Q: What does DFT-r2SCAN give for the (100) surface of RuRhZnSn (F-43m) (ending in half a plane of ZnSn over RuRh)?
A: The out-of-plane displacement of outer tin atoms (positive away from the slab centre) is -0.16 Å and the out-of-plane displacement of outer zinc atoms (positive away from the slab centre) is -0.23 Å.

Task: estimate the DFT-HSE06 result for monoclinic YPO4·2H2O (C2/c).
Answer: theoretical bandgap in the monolayer limit 6.59 eV

Task: estimate the r2SCAN+rVV10 result for the orthorhombic BaCaZnP2(100) surface (Cmc21) (top layer BaCaZnP2, then BaCaZnP2).
Answer: mean in-plane tensile surface stress 0.1 N/m

Task: estimate the r2SCAN+U result for the 2H-CuFeO2(11-20) surface (P63/mmc) (top layer CuFeO2, then CuFeO2).
Answer: energy separation of unfilled surface states below the conduction-band bottom 0.13 eV and mean in-plane tensile surface stress 0.6 N/m

Task: estimate the r2SCAN with HSE06 band edges result for N on S's site in cubic ZnIn2S4 (Fd-3m).
Answer: (2+/3+) defect level above the top of the valence band 0.70 eV and (2+/3+) defect level below the bottom of the conduction band 1.66 eV

Task: estimate the DFT-r2SCAN result for a dilute Co solute in GdRu2SiC (Cmcm) (remark: it replaces Ru; with a chemical potential of -0.44 eV for the replaced atom).
Answer: ΔH_sol (elemental solute reference) -0.02 eV

Task: estimate the DFT-HSE06 result for the pyrite-type RuS2(111) surface (top layer 3 S, then S, from the bulk band edges).
Answer: conduction band minimum below the vacuum level 5.44 eV

Q: What does DFT-r2SCAN give for the (010) surface of BaVO2(PO4) (P21/c) (ending in O over Ba, from the bulk band edges)?
A: The conduction band minimum below the vacuum level is 3.96 eV.

Q: What does DD-RSH-CAM give for a gallium monovacancy (V_Ga) in tetragonal Zr2Pt2GaSb (I-42d)?
A: The (0/+) defect level above the top of the valence band is 0.36 eV, the (0/+) defect level below the bottom of the conduction band is 0.85 eV, the (-/0) defect level above the top of the valence band is 0.71 eV, the (-/0) defect level below the bottom of the conduction band is 0.51 eV, the (2-/-) defect level above the top of the valence band is 0.82 eV and the (2-/-) defect level below the bottom of the conduction band is 0.40 eV.

Q: What does DFT-r2SCAN give for the (100) surface of D03 Fe3Co (Fm-3m) (ending in 2 Fe over FeCo)?
A: The workfunction is 3.71 eV.

Task: estimate the r2SCAN+rVV10 with HSE06 band edges result for P on As's site in CdAs2 (I4122) (in the growth that favours it most).
Answer: E_form at the VBM (q = 0) 0.10 eV

Task: estimate the r2SCAN+rVV10 result for the (001) surface of SnSe5 (C2/m) (ending in Se over Sn, from the bulk band edges).
Answer: conduction band minimum below the vacuum level 5.77 eV